r²SCAN run on NiCeAs2 (I4/mmm) finished: formation energy from the elements = -0.98 eV per atom
r2SCAN+U run on CoMg4O5 (P-1) finished: average spin moment per Co atom including induced moments = 3 μB
r²SCAN run on FeCo2Ir (Fm-3m) finished: real part ε1 of the complex permittivity for 633 nm light = -2.0, optical dielectric constant (imaginary part, 633 nm) = 24
r2SCAN+rVV10 run on Bi2NiLa6 (P-62m) finished: density of electronic states at εF = 0.77 per eV per atom